DFT (r2SCAN) run on Mg2SiGeN4 (space group Pc) finished: average high-frequency dielectric constant = 4.341, zero-frequency electronic refractive index (directional average) = 2.083
DFT (PBEsol) run on MgZnGe2As4 (space group I-4) finished: B0 = 62 GPa
DFT (r2SCAN) run on RuCuIn (space group P4/nmm) (remark: without LO-TO splitting) finished: maximum zone-center phonon frequency (no LO-TO splitting) = 256 cm-1
DFT-LDA run on KHS (space group P21/m) (remark: doubtful: it relaxed to a cell whose proportions differ from the given one's by over 8%) finished: mean atomic volume = 20.6 A^3/atom